| crystal | space group | case | method | remark | result |
|---|---|---|---|---|---|
| Cu4S6SnZr | Cm | - | GGA-PBEsol | doubtful: it relaxed to a cell whose proportions differ from the given one's by over 8% | energy of mixing from Cu2SnS3 and Cu2ZrS3 in the Imm2 structure 63.58 meV/atom |
| LiAgSO4 | I-4 | (100) surface, 10.1 Å film | WC | doubtful: it includes the strain energy of another functional's geometry | surface energy 0.39 J/m2 |
| chrome carbide (Cr3C2) | R-3c | W on the Cr site, site fraction 1/24 | HSE | doubtful: it includes the strain energy of another functional's geometry | substitution energy -1.12 eV |
| AuNiPt3Sc | R3m | - | r²SCAN+rVV10 | - | formation energy -0.62 eV/atom |
| BiClMnS2 | Pnma | - | GGA-PBEsol | not the ground state | largest spin moment on one atom 4.305 μB |
| NiNb2S4Se2 | C2/m | sheet, 1 layer | HSE06+D3(BJ) | doubtful: it includes the strain energy of another functional's geometry | formation energy -0.83 eV/atom |
| Al4Cu5Ni | Cm | neutral Al-on-Cu antisite (next to 6 Al, 4 Cu and 2 Ni), 30-atom supercell, referenced to the pure elements | AM05 | doubtful: it includes the strain energy of another functional's geometry | formation energy 0.16 eV |
| AsGe3LaRh6 | P-6m2 | Ga on the Ge site, site fraction 1/9 | r²SCAN-L | - | density of states within about 0.4 eV of the Fermi level 0.408 states/eV per atom |
| Al2BAs3 | Imm2 | neutral B interstitial, 30-atom cell, from the pure elements | LDA | doubtful: it includes the strain energy of another functional's geometry | formation energy 2.29 eV |
| LaP2Pt2Sr | P-3m1 | neutral Sr-on-La antisite, 24-atom supercell, referenced to the pure elements | r²SCAN | - | formation energy 1.13 eV |
| O4TaV | P21/c | - | r²SCAN+D3(BJ) | - | largest spin moment on one atom 1.649 μB |
| InAl7N8 | Cm | neutral In interstitial, 32-atom cell, from the pure elements | LDA | doubtful: it includes the strain energy of another functional's geometry | formation energy 10.51 eV |
| AsBi3S3 | P21/m | neutral Bi-on-S antisite (site 2 of 3), 28-atom simulation cell | r²SCAN | - | computed widest gap near the Fermi level 0.382 eV; computed gap between filled and empty levels 0.000 eV |
| Al5CoCuPt (110) | P4mm | thickness t = 8.0 Å | HSE12s | - | computed band gap 0.00 eV |
| AuPt2Sn6 (10-10) | P-31m | thickness t = 17.3 Å | GGA-PBEsol | - | work function 4.35 eV |
| C2InSZr4 (11-20) | P-6m2 | thickness t = 8.4 Å | HSE | doubtful: it includes the strain energy of another functional's geometry | surface energy 2.27 J/m2 |